First-principles data

Sc2Pt4AlSi3 in P-4m2, Sb substituting for Si (8-fold site), 1 in 12 by HSE06 hybrid DFT -> electronic density of states near the Fermi level (within about 0.4 eV) 0.369 states/eV per atom